Computed values

PBEsol predicts that Sc2AgAl in Cmcm, orthorhombic (on the lattice of Sc2AgZn) has a density of states N(E) averaged over approximately EF ± 0.2 eV of 0.803 states/eV per atom.
PBEsol gives Ba2ScTaO6 in P4/mmm, tetragonal a formation energy of -3.3 eV per atom.
PBEsol predicts that PdPt2Sb2 in R-3m, rhombohedral (+2% uniaxial strain along [1-100]) (remark: without LO-TO splitting) has a highest Γ-point phonon frequency of 189 cm^-1.
PBEsol predicts that Cs2KBr3 in P-3m1, trigonal has a compression modulus of 13 GPa.
LAK gives GeSiS2Se2 in C2, monoclinic a V/N of 26 A^3/atom.
r²SCAN gives CoAlGe in P4/nmm (+1% biaxial strain in the (110) plane) a frequency of the lowest Γ-point optical mode (negative values denote imaginary frequencies) of 143.8 cm^-1.
rVV10 gives SnMgSe2 in P63mc (+1.6% uniaxial strain along [1-100]) (remark: without LO-TO splitting) a highest Γ-point phonon frequency of 292 cm^-1.
r²SCAN gives Fe6Al3VSi2 in Cmmm, orthorhombic (+1.6% uniaxial strain along [001], other dimensions held) a density of states N(E) averaged over approximately EF ± 0.4 eV of 0.710 states/eV per atom, an E_strain of 3.315 meV/atom and a σ (uniaxial, tension positive) of 6.052 GPa.
LDA predicts that NaYIn2Br6 in R3 (+5.4% shear strain between [0001] and [11-20]) has an E_strain of 1.738 meV/atom and a τ_shear of 0.330 GPa.
r2SCAN+rVV10 predicts that NiZnAl4 in I41/amd, tetragonal has a density of states N(E) averaged over approximately EF ± 0.4 eV of 0.295 states/eV per atom.
PBEsol predicts that BaGa2S2Se2 in Cccm, orthorhombic has a theoretical Eg of 2.0 eV.
LDA predicts that L12 Pt3Ag (-1.6% uniaxial strain along [001]) has a mean Fermi speed of 4.448 10⁵ m/s, an E_strain of 1.215 meV/atom and a σ (uniaxial, tension positive) of -1.709 GPa.
r²SCAN predicts that LaNiZnAl in R3m, rhombohedral has a formation energy of -0.4 eV per atom.
MACE-MPA-0 (machine-learned potential) predicts that Ru6ZnGaSn4 in P6/mmm, hexagonal has a C44 of 46.27 GPa, a νH of 0.402, an aggregate compressional wave velocity VP of 4.364 km/s, a polycrystalline transverse sound velocity of 1.769 km/s and a Debye temperature (elastic) of 224.0 K.
PBEsol predicts that LaLu3N2Se2F2 in Cm, monoclinic has an orientationally averaged effective hole mass (harmonic average) of 0.689 m_e, a Voigt–Reuss–Hill shear modulus of 36.16 GPa, a Hill-averaged Young's modulus of 92.85 GPa, a highest phonon frequency at q = 0 for the cell used in the calculation of 590.3 cm^-1, a mixing energy relative to La2NSeF and Lu2NSeF in the C2/m structure of 44.46 meV/atom and a νH of 0.284.
r²SCAN predicts that Zr3Zn2Sn in P4/mmm, tetragonal has a V/N of 20 A^3/atom.
GFN1-xTB (tight binding) gives GeBi2SeTe3 in R3m, rhombohedral (+3.6% biaxial strain in the (11-20) plane, other dimensions held) (remark: without LO-TO splitting) a highest Γ-point phonon frequency of 223 cm^-1.
r2SCAN+SOC predicts that VPdNi2Ge2 in P4mm, tetragonal (at 5 GPa) has a density of states N(E) averaged over approximately EF ± 0.2 eV of 0.833 states/eV per atom.
PBEsol gives Ta2V3Ge in R-3m, rhombohedral a density of states N(E) averaged over approximately EF ± 0.2 eV of 0.986 states/eV per atom, a Voigt–Reuss–Hill shear modulus of 80.78 GPa, a Hill-averaged Young's modulus of 214.3 GPa, a C11 of 283.0 GPa, a C12 of 160.9 GPa and a C13 of 149.9 GPa.
PBEsol gives CsKHgF6 in P3m1 a formation energy of -1.8 eV per atom.
PBEsol predicts that PdNiCu4 in P4/mmm, tetragonal has a compression modulus of 184 GPa.
r²SCAN gives TaTiMo10 in P-1, triclinic (remark: without LO-TO splitting) a highest Γ-point phonon frequency of 287 cm^-1.
MACE-MPA-0 (machine-learned potential) predicts that InGa3NP2As in Pmm2, orthorhombic (+3% biaxial strain in the (001) plane) (remark: without LO-TO splitting) has a highest Γ-point phonon frequency of 436 cm^-1.
PET-MAD-S 1.6 (machine-learned potential) predicts that AlSb (-1% uniaxial strain along [110]) has a frequency of the lowest Γ-point optical mode (negative values denote imaginary frequencies) of 306.2 cm^-1, a direction-averaged lattice contribution to the thermal conductivity at 300 K of 47.87 W/(m K) and a Tr(κL)/3 at 300 K with zero isotopic mass variance of 49.15 W/(m K). In experiments on AlSb (F-43m), the thermal conductivity is 60 W/(m K) (298 K, undoped).
MS-PBEl predicts that Fe3PdP in Pm-3m, cubic has a density of states N(E) averaged over approximately EF ± 0.2 eV of 1.120 states/eV per atom, a degree of spin polarisation around EF of -72.41 % and a largest local spin magnetic moment μ_spin of 2.630 μ_B.
PBEsol predicts that Mn2AlSi in I4mm, tetragonal has a Debye temperature (elastic) of 616.2 K.
PET-OMAD-S (machine-learned potential) predicts that B2 WMo in Pm-3m, cubic has a formation energy of 0.0 eV per atom.
TASK predicts that ScIn2N3 in Imm2, orthorhombic has an orientationally averaged effective hole mass (harmonic average) of 1.072 m_e.
HSE06 predicts that In4AlP3Sb2 in Imm2 has an electron effective mass m* of 0.07 m_e.
PET-OMAD-S+D3(BJ) (machine-learned potential) gives Ga4AlAs3Sb2 in R3m, rhombohedral (-1.2% biaxial strain in the (10-10) plane) a frequency of the lowest Γ-point optical mode (negative values denote imaginary frequencies) of 30.94 cm^-1.
r²SCAN predicts that CuIn2 in I4/mcm, tetragonal (on the lattice of AuIn2) has a frequency of the lowest Γ-point optical mode (negative values denote imaginary frequencies) of 30.41 cm^-1.
r²SCAN gives RbTaO3 in R-3, rhombohedral (on the lattice of KTaO3) (remark: without LO-TO splitting) a highest Γ-point phonon frequency of 813 cm^-1.